DFT results

[HSE06 ΔSCF on r2SCAN+rVV10 geometries] α-cristobalite SiO2(101) with 4.9 single silanols per nm², Si atom (in C2H8NSi; bonded to 2 H and N, and to O of the surface) of the adsorbed product of the step O-SiH2(NEt2)* → O-SiH2(NHEt)* + CH2=CH2 (earlier: SiH2(NEt2)2 binds at O-H and loses NEt2 as HNEt2), coverage 0.61 per nm² (remark: not checked against measurements; the product may have lower forms): core-level Si 2p3/2 binding-energy shift (relative to Si bonded to 2 H and 2 N in gaseous SiH2(NEt2)2) = 1.36 eV